Computed values

| Crystal | Space group | Case | Method | Calculated band gap [eV] |
|---|---|---|---|---|
| ordered Ba$_{0.5}$Sr$_{0.25}$Ca$_{0.25}$(110) slab | No. 216 | 13.3 Å thick layer | r2SCAN | 0.00 |
| MgBeGe2P3Sb | P1 | - | PBEsol | 0.53 |
| La$_2$PtGa(010) slab | No. 11 | 10.8 Å thick layer | r2SCAN | 0.00 |
| BaScAuSe$_3$ | No. 11 | - | TASK | 0.97 |
| In3Ga2P5 | Cm | - | r2SCAN | 0.99 |
| ScAsTe(010) slab | No. 62 | 9.7 Å thick layer | HSE06 | 0.00 |
| Na2CdSnSe4 | I-42m | - | r2SCAN+rVV10 | 1.91 |
| Gd$_2$ZrO$_5$(001) slab | No. 63 | 10.9 Å thick layer | HSEsol | 4.03 |
| GaAl$_5$(10-10) slab | No. 164 | 7.4 Å thick layer | PBEsol | 0.00 |
| TiNiGe$_2$(100) slab | No. 129 | 5.5 Å thick layer | HSE06 | 0.00 |
| Sc$_2$CrC$_2$(001) slab | No. 12 | 11.0 Å thick layer | HSE06 | 0.00 |
| Sr$_2$BeP$_2$(100) slab | No. 36 | 5.9 Å thick layer | HSE06 | 1.52 |